DFT results

PdAs2 (C2/c), at 600 K
functional: r²SCAN
frequency below which heat is carried (50%): 50 cm-1
frequency below which heat is carried (90%): 136 cm-1

BaGeB2S6 (P1, No. 1), calculated at 300 K
functional: r²SCAN
frequency below which heat is carried (50%): 40 cm-1
frequency below which heat is carried (90%): 147 cm-1

Ca2Bi2Se5 (P-3m1, No. 164), calculated at 300 K
functional: r2SCAN+rVV10
frequency below which heat is carried (50%): 37 cm-1
frequency below which heat is carried (90%): 113 cm-1

Al2Se2S (C2/m, No. 12), calculated at 600 K
functional: r2SCAN+rVV10
frequency below which heat is carried (50%): 43 cm-1
frequency below which heat is carried (90%): 118 cm-1

K2CaMgSb2 (P-4m2, No. 115), calculated at 300 K
functional: r2SCAN+rVV10
frequency below which heat is carried (50%): 41 cm-1
frequency below which heat is carried (90%): 97 cm-1

Y5ScN6 (C2/m, No. 12), calculated at 600 K
functional: r²SCAN
frequency below which heat is carried (50%): 89 cm-1
frequency below which heat is carried (90%): 283 cm-1

Ba2P7I (P21/m, No. 11), calculated at 300 K
functional: r2SCAN+rVV10
frequency below which heat is carried (50%): 39 cm-1
frequency below which heat is carried (90%): 83 cm-1

Zn2Mn2Nb2O9 (P-3c1, No. 165), calculated at 300 K
functional: r2SCAN+U
frequency below which heat is carried (50%): 61 cm-1
frequency below which heat is carried (90%): 276 cm-1

AgZnInTe3 (Cm, No. 8), calculated at 300 K
functional: r2SCAN+rVV10
frequency below which heat is carried (50%): 22 cm-1
frequency below which heat is carried (90%): 62 cm-1

Ba4YMn3O12 (R-3m, No. 166), calculated at 600 K
functional: r2SCAN+U
frequency below which heat is carried (50%): 59 cm-1
frequency below which heat is carried (90%): 247 cm-1

Pr2ZrS5 (Pnma, No. 62), calculated at 300 K
functional: r²SCAN
frequency below which heat is carried (50%): 46 cm-1
frequency below which heat is carried (90%): 126 cm-1

ZnBeSi2N4 (I-4, No. 82), calculated at 300 K
functional: r²SCAN
frequency below which heat is carried (50%): 100 cm-1
frequency below which heat is carried (90%): 319 cm-1

alpha-molybdenum(VI) oxide (Pnma, No. 62), calculated at 300 K
functional: r2SCAN+rVV10
frequency below which heat is carried (50%): 89 cm-1
frequency below which heat is carried (90%): 398 cm-1

ZnAlPS (R3m, No. 160), calculated at 300 K
functional: r²SCAN
frequency below which heat is carried (50%): 54 cm-1
frequency below which heat is carried (90%): 165 cm-1

BiScSe3 (R3m, No. 160), calculated at 300 K
functional: r2SCAN+rVV10
frequency below which heat is carried (50%): 34 cm-1
frequency below which heat is carried (90%): 92 cm-1

CeHf7O16 (P-1, No. 2), calculated at 300 K
functional: r²SCAN
frequency below which heat is carried (50%): 59 cm-1
frequency below which heat is carried (90%): 175 cm-1

BaTbAgTe3 (Cmcm, No. 63), calculated at 300 K
functional: r2SCAN+rVV10
frequency below which heat is carried (50%): 29 cm-1
frequency below which heat is carried (90%): 81 cm-1

strontium yttrium oxide (SrY2O4) (Pnma, No. 62), calculated at 300 K
functional: r²SCAN
frequency below which heat is carried (50%): 71 cm-1
frequency below which heat is carried (90%): 193 cm-1

MgAl2Se4 (R-3m, No. 166), calculated at 300 K
functional: r2SCAN+rVV10
frequency below which heat is carried (50%): 65 cm-1
frequency below which heat is carried (90%): 118 cm-1

Na2CeS3 (C2/m), at 300 K
functional: r²SCAN
frequency below which heat is carried (50%): 53 cm-1
frequency below which heat is carried (90%): 132 cm-1

Zr2Pd2GaBi (I-42d, No. 122), calculated at 300 K
functional: r²SCAN
frequency below which heat is carried (50%): 45 cm-1
frequency below which heat is carried (90%): 104 cm-1

mercury(II) tungstate (HgWO4) (C2/c, No. 15), calculated at 300 K
functional: r²SCAN
frequency below which heat is carried (50%): 42 cm-1
frequency below which heat is carried (90%): 272 cm-1

BaFeF5 (P21/c, No. 14), calculated at 300 K
functional: r2SCAN+U
frequency below which heat is carried (50%): 36 cm-1
frequency below which heat is carried (90%): 87 cm-1

Sc4Se5S (C2/m), at 600 K
functional: r²SCAN
frequency below which heat is carried (50%): 48 cm-1
frequency below which heat is carried (90%): 122 cm-1

yttrium carbodiimide (Y2(CN2)3) (C2/m, No. 12), calculated at 300 K
functional: r²SCAN
frequency below which heat is carried (50%): 79 cm-1
frequency below which heat is carried (90%): 192 cm-1

CaTeO4 (Pbcn), at 300 K
functional: r²SCAN
frequency below which heat is carried (50%): 54 cm-1
frequency below which heat is carried (90%): 159 cm-1

Ni2PdF8 (C2/m), at 600 K
functional: r2SCAN+U
frequency below which heat is carried (50%): 54 cm-1
frequency below which heat is carried (90%): 157 cm-1

Mg2VSbO6 (R3, No. 146), calculated at 300 K
functional: r²SCAN
frequency below which heat is carried (50%): 86 cm-1
frequency below which heat is carried (90%): 192 cm-1

Ba2SrSi6O12N2 (P-3, No. 147), calculated at 300 K
functional: r²SCAN
frequency below which heat is carried (50%): 59 cm-1
frequency below which heat is carried (90%): 460 cm-1

Cu2MnSiS4 (Pmn21), at 300 K
functional: r²SCAN
frequency below which heat is carried (50%): 38 cm-1
frequency below which heat is carried (90%): 63 cm-1

BaFe(SeO4)2 (P-1, No. 2), calculated at 300 K
functional: r2SCAN+U
frequency below which heat is carried (50%): 50 cm-1
frequency below which heat is carried (90%): 168 cm-1

orthorhombic terbium cobaltite, calculated at 300 K
functional: r2SCAN+U
frequency below which heat is carried (50%): 70 cm-1
frequency below which heat is carried (90%): 243 cm-1